Calculated properties

DFT (PBE) run on Fe2SiTa (Fm-3m) finished: ΔE_f = -0.42 eV/atom
DFT (PBE) run on CdCu4Zr (F-43m) finished: ΔE_f = -0.16 eV/atom
hybrid DFT (HSE06) run on perovskite rubidium manganese fluoride (Pm-3m) finished: ΔE_f = -2.94 eV/atom
DFT (r2SCAN) run on zincblende mercury selenide finished: ΔE_f = -0.26 eV/atom; vs expt.: formation enthalpy -60 kJ/mol (α, 298.15 K, third-law evaluation, gas flow vapour pressure)
DFT (r2SCAN) run on CFe2Sc2Si2 (C2/m) finished: ΔE_f = -0.59 eV/atom
r2SCAN+rVV10 run on KPPdS4 (P42/mnm) finished: ΔE_f = -0.72 eV/atom
r2SCAN+U run on Bi3Ga3Cr2O12 (Ia-3d) finished: ΔE_f = -1.93 eV/atom
DFT (r2SCAN) run on FeNaS2 (Cmce) finished: ΔE_f = -0.89 eV/atom
r2SCAN+rVV10 run on silicon diphosphide (P-42m) finished: ΔE_f = -0.04 eV/atom
DFT (PBE) run on CaCuAs (P63/mmc) finished: ΔE_f = -0.82 eV/atom
r2SCAN+U run on F6FeV (P21/c) finished: ΔE_f = -2.91 eV/atom
DFT (r2SCAN) run on ferrous hydroxychloride (P-1) finished: ΔE_f = -1.16 eV/atom